Compound  Case  Method  Remark  ns(defect) − ns(no defect) within the same atom's sphere
amorphous ternary oxide containing indium and gallium in a mole ratio of 1 to 5  Ga atom (with a share of the trapped electrons; neighbours O at 1.86, 1.90 and 1.98 Å; nearest metal Ga at 2.48 Å; 3.52 Å from the defect) at interstitial H (charge -1; as a hydroxyl; nearest metals Ga at 2.4 Å, Ga at 2.5 Å, In at 2.6 Å, Ga at 3.0 Å and Ga at 3.1 Å)  DFT (r2SCAN)  a learned potential made the glass; metals trap two of the electrons, and in HSE06 such forms are almost never as stable as charge +1  0.08
amorphous Ga-Zn oxide (Ga:Zn = 2:1)  Ga atom (with a share of the trapped electrons; neighbours O at 1.83, 1.89 and 1.90 Å; nearest metal Ga at 2.47 Å; 1.27 Å from the defect) at an O vacancy with one H 3.5 Å away (charge -1; as H on metal; the missing O was bonded to 2 Ga and 1 Zn; the metals nearest to the vacant site are Ga at 1.3 Å, Ga at 1.8 Å, Zn at 2.1 Å, Ga at 3.2 Å and Ga at 3.5 Å)  DFT (r2SCAN)  a learned potential made the glass; metals trap two of the electrons  0.08
amorphous ternary oxide containing indium and gallium in a mole ratio of 3 to 1  In atom (with a share of the trapped electrons; neighbours O at 2.03, 2.15, 2.21, 2.34 and 2.48 Å; nearest metal In at 2.91 Å; 2.78 Å from the defect) at interstitial H (charge -1; as a hydroxyl; nearest metals In at 2.4 Å, In at 2.6 Å, In at 2.8 Å, In at 2.8 Å and In at 3.5 Å)  DFT (r2SCAN)  a learned potential made the glass; it may ionize in a larger cell; metals trap two of the electrons, and in HSE06 such forms are almost never as stable as charge +1; includes a lasting rearrangement of the glass  0.07
a-InGaZnO₄ cooled at a rate of 3 × 10¹² K/s  Ga atom (with a share of the trapped electrons; neighbours O at 1.85, 1.90 and 1.90 Å; nearest metal Zn at 2.71 Å; 1.59 Å from the defect) at an O vacancy (charge 0; the missing O was bonded to 1 In, 1 Ga and 1 Zn; nearest metals Ga at 1.6 Å, Zn at 1.6 Å, In at 1.9 Å, Ga at 3.5 Å and Ga at 3.6 Å)  DFT (r2SCAN)  a learned potential made the glass  0.07
amorphous Ga2O3  Ga atom (with a share of the trapped electrons; neighbours O at 1.89, 1.89 and 1.93 Å; nearest metal Ga at 2.54 Å; 4.1 Å from the defect) at interstitial H (charge -1; as a hydroxyl; nearest metals Ga at 2.4 Å, Ga at 2.5 Å, Ga at 2.7 Å, Ga at 2.7 Å and Ga at 2.8 Å)  DFT (r2SCAN)  a learned potential made the glass; metals trap two of the electrons  0.11
a-InGaZnO (In:Ga:Zn = 2:3:1)  In atom (with a share of the trapped electrons; neighbours O at 2.17, 2.31 and 2.47 Å; nearest metal Ga at 2.87 Å; 1.45 Å from the defect) at an O vacancy with one H 2.0 Å away (charge -1; as H on metal; the missing O was bonded to 1 In and 2 Ga; the metals nearest to the vacant site are In at 1.5 Å, Ga at 2.0 Å, Ga at 2.6 Å, Zn at 3.3 Å and Ga at 3.4 Å)  DFT (r2SCAN)  a learned potential made the glass; it may ionize in a larger cell; metals trap two of the electrons, and in HSE06 such forms are almost never as stable as charge +1  0.35